We ran r²SCAN on Ag2Zn2AlGaSe6 (P1) and found that its atomic volume is 24.1 A^3/atom. We ran GGA-PBEsol on ordered Ba₀.₅Ca₀.₅PtGa (#164) (remark: without LO-TO splitting) and found that its highest Γ-point phonon frequency is 221 cm⁻¹. When ordered Ag₂Si₀.₅Ge₀.₅Te₃ (#8) is calculated with MGGAC (remark: doubtful), the hole effective mass (harmonic mean over directions) is 0.635 m_0. We ran r²SCAN on Co₄FeNi₂ (#160) and found that its atomic volume is 10.8 A^3/atom. We ran r²SCAN on a S-for-F substitution (site 1 of 2) in F₆In₂Ti (#12) (1 in 18) (remark: doubtful) and found that its net μ_spin per cell is 1 μB. We ran M06-SX on SeSn (#11) and found that its median optical excitation energy is 2.704 eV. We ran r²SCAN on a (001) film of Al₁₂Cr (about 8 Å thick) and found that its electron spin polarization in an energy window around EF is 13.13 % and its max. atomic spin moment ms is 2.374 μB. We ran rVV10 on Mo3ZrS6Te2 (Imm2) and found that its atomic volume is 21.5 A^3/atom. We ran r²SCAN on a Cd-for-Au substitution in AuGa₂Pd₂ (#127) (1 in 6) and found that its lattice parameter along the a axis is 7.175 Å, its cell parameter along the c axis is 3.001 Å, its ⟨dNN⟩ (dopant site, 14-fold coordination) is 2.993 Å and its volume change per atom is 0.504 %. We ran BEEF-vdW on Cl₅Fr₂MoO (#107) and found that its electron effective mass m* is 2.53 m_0. When a neutral B interstitial in Ag₆Al₆La (#12) (26-atom cell, from the pure elements) is calculated with r²SCAN-L (remark: doubtful: it includes the strain energy of another functional's geometry), the E_f is 1.64 eV. We ran r²SCAN+D3(BJ)-ATM on Br₂Cl₉Ru₄Se (#1) (middle pair) and found that its density of states within about 0.4 eV of the Fermi energy is 0.620 states/eV per atom. We ran HISS on neutral antisite Ni on the Sb sublattice in Ni₄Sb₄Sr₃ (#121) (33-atom cell) and found that its density of states within about 0.4 eV of the Fermi energy is 0.380 states/eV per atom. When the (10-10) face of AsMgRu (#189) (11.6 Å film) is calculated with HSE, the workfunction is 4.15 eV. When Ni₂PSiY (#107) is calculated with GGA-PBEsol, the density of states within about 0.4 eV of the Fermi energy is 0.481 states/eV per atom. When As substituting for Ge in Si4Sn3Ge (P-43m) (1 in 4) is calculated with r²SCAN, the density of states within about 0.4 eV of the Fermi energy is 0.161 states/eV per atom. We ran HSE on Ra substituting for Cs in Cs2NaFeBr6 (I4/mmm) (1 in 6) (remark: not the ground state) and found that its net μ_spin per cell is 14 μB and its max. atomic spin moment ms is 4.036 μB. When Au₄Ca₃Sc (#123) is calculated with SevenNet-0 (machine-learned potential), the atomic volume is 23.2 A^3/atom. When a sheet of HfSeTe (#6) (1 layer) is calculated with HSE12s (remark: doubtful), the EA is 4.82 eV. We ran GGA-PBEsol on the (001) face of CoGeZr (#129) (6.4 Å film) and found that its surface energy per unit area is 1.52 J/m2. When the (100) face of InScSr (#129) (7.4 Å film) is calculated with rMS-RPBEl, the density of states within about 0.2 eV of the Fermi energy is 0.939 states/eV per atom. When BaLaO₆SrTa (#8) is calculated with GGA-PBEsol, the one-third of the trace of the high-frequency dielectric tensor is 4.631 and the mean long-wavelength refractive index is 2.152. We ran GGA-PBEsol on the (100) face of Ni₅Pd₂Pt₂ (#12) (20.8 Å film) and found that its net magnetic moment μ is 0.56 μB per atom. We ran r²SCAN on the (010) face of CuIr₂Si₃Sr₂ (#38) (8.4 Å film) and found that its surface energy per unit area is 1.32 J/m2.